First-principles data

Compound  Case  Functional  Remark  Result
aqueous cleavage of the Si-N bond of Si(OPO(OH)2)(OH)2-NHSiH3 (a cluster model of nitride in phosphoric acid) by F⁻ with NH4⁺  3 further explicit waters, etchant at 1 mol/L, its parts already together, associative path  PBE0-D3(BJ)/SMD//B3LYP-D4  this method missed its lab check; a deeper minimum may come first, from which it would be higher; ωB97M-V's Si-N barriers are far below those from measured etch rates  Gibbs free energy barrier at 25 °C (largest rise from the reactants or any preceding minimum) 42.9 kJ/mol; log10(k<sub>Eyring</sub>/s⁻¹) per bond at 25 °C with 1 mol/L pre-associated etchant 5.3
cleavage of the ring Si-Si bond SiH<sub>2</sub>-SiH<sub>2</sub> of SiH<sub>2</sub>(SiH<sub>2</sub>)<sub>5</sub> by aqueous F⁻ (amorphous silicon cluster model)  3 further explicit waters, etchant at 1 mol/L, associative path  r2SCAN-D4/SMD//B3LYP-D4  this method missed its lab check  Gibbs free energy barrier at 25 °C (largest rise from the reactants or any preceding minimum) 96.4 kJ/mol; common logarithm of the transition-state theory (TST) rate per bond per second in 1 molar etchant at 25 °C -4.1
aqueous oxidation of the Si-H bond in Si(OH)<sub>3</sub>-H by H<sub>2</sub>O<sub>2</sub> with HF  3 further explicit waters, etchant at 1 mol/L, its parts already together, an alternative to the lowest path found, multistep oxidation  ωB97M-V/SMD//B3LYP-D4  this method missed its lab check; a structure keeps a stray imaginary mode; probably too high, as this functional overestimates saddles with a long O-O bond  Gibbs free energy barrier at 25 °C (largest rise from the reactants or any preceding minimum) 120.9 kJ/mol
the aqueous cleavage of the Si-O bond of Si(OH)-O at a corner of the cube Si8O12, whose other corners bear H (a cluster model of SiO2) by HF with H3O⁺  3 further explicit waters, etchant at 1 mol/L, its parts already together, an alternative to the lowest path found, associative path  PBE0-D3(BJ)/SMD//B3LYP-D4  this method missed its lab check  Gibbs free energy barrier at 25 °C (largest rise from the reactants or any preceding minimum) 79.4 kJ/mol